Crystal  Symmetry  Method  Electrons per atom (filled shells, K 3p)  Band centre from the valence band top (filled shells, K 3p) [eV]  Electrons per atom (filled shells, Ag 4d)  Band centre from the valence band top (filled shells, Ag 4d) [eV]  Electrons per atom (filled shells, Np 6d)  Electrons per atom (filled shells, Np 5f)
KAgNpS3  Cmcm  r2SCAN  6.0  -13.55  9.7  -3.89  2.3  4.0